r2SCAN with the gap of HSE06, with independent particles gives AuTaO₃ (C2/m) a largest principal refractive index at 633 nm of 2.46.

r2SCAN with the gap of HSE06, with independent particles predicts that ZnAlAsTe (Pmn2₁) has a largest principal refractive index at 633 nm of 3.09.

r2SCAN with the gap of HSE06, with independent particles gives SrLaNb₂O₃N₃ (P1) a largest principal refractive index at 633 nm of 2.91.